DFT results

When a (110)-oriented surface of AlPt$_5$ (space group P4/mmm) (9.8 Å thick film) is calculated with DFT-LDA, the density of states within about 0.2 eV of the Fermi level is 1.097 states/eV per atom.
When a (0001)-oriented surface of Mo$_4$Ta$_3$ (space group R$\bar{3}$m) (13.0 Å thick film) is calculated with hybrid DFT (HSE06), the work function is 3.91 eV.
When LaCu$_4$Sb$_3$O$_4$S$_2$Se$_2$ (space group I4mm) is calculated with DFT (PBEsol), the formation energy is -1.06 eV per atom.
When a neutral aluminum antisite on the tantalum site in Al$_4$Ru$_5$Ta (space group P4/mmm) (40-atom supercell, referenced to the pure elements) is calculated with SG4 (remark: doubtful: it includes the strain energy of another functional's geometry), the formation energy is -0.38 eV.
When Pt$_4$SnSe$_{10}$ (space group P$\bar{3}$m1) is calculated with r²SCAN+D3(BJ), the density of states within about 0.4 eV of the Fermi level is 0.162 states/eV per atom.
When Zn substituting for Hg (next to 4 Se) in CdHg4SSe4 (space group F222) (1 in 12) is calculated with DFT (r2SCAN), the lattice constant a is 6.091 Å, the lattice constant b is 6.093 Å, the lattice constant c is 30.38 Å, the mean distance from the doped site to its 4 nearest neighbours is 2.469 Å and the change in volume per atom is -1.740 %.
When AgRhF$_6$ (space group R$\bar{3}$) is calculated with DFT (r2SCAN), the density of states within about 0.4 eV of the Fermi level is 0.495 states/eV per atom, the spin polarisation near the Fermi level is -83.08 % and the largest spin moment on one atom is 0.769 μB.
We ran vdW-DF2 on Bi substituting for In in D019 Ti3In (space group P63/mmc) (1 in 6) and found that its density of states within about 0.4 eV of the Fermi level is 1.268 states/eV per atom.
When a (100)-oriented surface of NiIr$_2$La$_2$ (space group Immm) (4.3 Å thick film) is calculated with MS0, the work function is 2.56 eV.
We ran AM05 on the neutral rhodium vacancy (site 1 of 3) in Rh$_5$Ba$_2$Ge$_4$ (space group Fmmm) (33-atom simulation cell) and found that its density of states within about 0.4 eV of the Fermi level is 0.436 states/eV per atom.
We ran r²SCAN0+SOC on GaIn$_5$As$_4$Sb$_2$ (space group Pmm2) and found that its theoretical widest gap near the Fermi level is 0.832 eV and its theoretical gap between filled and empty levels is 0.832 eV.
We ran DFT (r2SCAN) on a (100)-oriented surface of SnZn$_2$AuSr (space group I4mm) (6.7 Å thick film) and found that its theoretical band gap is 0.00 eV.